First-principles data

Hf3Zr3FeSn2 in P-62m
functional: r2SCAN
density of states within about 0.4 eV of the Fermi level: 0.865 states/eV per atom
energy of mixing from Zr6FeSn2 and Hf6FeSn2 in the P-62m structure: 35.71 meV/atom

Ta6CuPd3 in Amm2
functional: r2SCAN
mean distance from Cu to its 14 nearest neighbours: 2.926 Å

Ca2PdPt5Al4 in Cmmm
functional: r2SCAN
mean distance from Pd to its 8 nearest neighbours: 2.668 Å

ZrCu6Ga6 in C2/m, neutral copper-on-gallium antisite defect (site 3 of 3), 26-atom cell, from the pure elements
functional: HSE06
remark: doubtful: it includes the strain energy of another functional's geometry
defect formation energy: 0.51 eV

WIr3 in Pm-3m
functional: r2SCAN+rVV10
density of states within about 0.2 eV of the Fermi level: 0.661 states/eV per atom
mean Fermi velocity: 4.719 10⁵ m/s

(110) ZrAuZn2 surface in F-43m, 6.8 Å film
functional: PBEsol
surface energy: 1.45 J/m²

In2BiSbTe4 in P2/m, neutral Bi vacancy, 32-atom cell
functional: r2SCAN+D3(BJ)
theoretical gap between filled and empty levels: 0.000 eV

(110) Pb3SnSe4 surface in P4/mmm, 12.1 Å film
functional: MACE-MPA-0 (machine-learned potential)
surface energy: 0.13 J/m²

ordered W0.4Mo0.6S2 in Cm, sheet, 1 layer
functional: r2SCAN+D3(BJ)
cleavage energy: 0.45 J/m²

Ca2Pd9Bi in P4/mmm, neutral calcium-site vacancy, 24-atom cell
functional: HISS
density of states within about 0.4 eV of the Fermi level: 0.422 states/eV per atom

NbWS2Te2 in Cm, sheet, 2 layers
functional: HSEsol
density of states within about 0.2 eV of the Fermi level: 0.468 states/eV per atom

Cs2MoCl4I2 in I4/mmm, neutral chlorine-site vacancy, 36-atom cell, from the pure elements
functional: r2SCAN
defect formation energy: 1.68 eV

magnesium metagermanate in Cm
functional: MACE-MPA-0 (machine-learned potential)
energy of formation: -2.09 eV per atom
expt.: MgGeO3 (phase not stated): formation enthalpy = -1208.3 kJ/mol, or -2.5046 eV/atom (298 K)

Hf2PdSi2 in Immm, (100) surface, 7.6 Å film
functional: r2SCAN
work function: 4.01 eV

RuAl2 in Fddd, calcium dopant on a ruthenium site, 1 in 8
functional: WC
remark: doubtful
net spin moment of the cell: 0.000 μB

Ag2GaBO4 in I-4
functional: HSE03
theoretical band gap: 1.82 eV

Nb2Co2GaAs in I-42d
functional: MACE-MPA-0 (machine-learned potential)
volume: 15.8 Å³ per atom

magnesium metasilicate post-perovskite, nickel dopant on a silicon site, 1 in 6
functional: PBEsol+DMFT
largest lasting moment of a d shell in the paramagnet: 0.020 μB
largest instantaneous moment of a d shell: 1.165 μB

(100) Co3Pt4Ni surface in I4/mmm, 5.7 Å film
functional: PBEsol
work function: 5.31 eV

Th5Pb4 in P6_3/mcm, bismuth dopant on a lead site (8-fold site), 1 in 16
functional: PBEsol
density of states within about 0.4 eV of the Fermi level: 0.883 states/eV per atom

Au4Ga3Sn3 in P3m1, neutral gallium-on-gold antisite defect (site 2 of 4), 40-atom cell
functional: r2SCAN+SOC
density of states within about 0.4 eV of the Fermi level: 0.322 states/eV per atom

TaMo3ReS10 in Cm, sheet, 1 layer
functional: PET-MAD-S 1.6+D3(BJ) (machine-learned potential)
cleavage energy: 0.49 J/m²

thorium disulfide in Fm-3m, neutral thorium self-interstitial, 48-atom cell, S-rich
functional: PBEsol
defect formation energy: 5.37 eV

AuSnBi2 in P4/nmm, manganese dopant on a bismuth site (5-fold site), 1 in 16
functional: PBEsol
density of states within about 0.4 eV of the Fermi level: 0.567 states/eV per atom
spin polarisation near the Fermi level: -4.21 %
net spin moment of the cell: 3.514 μB
largest spin moment on one atom: 3.778 μB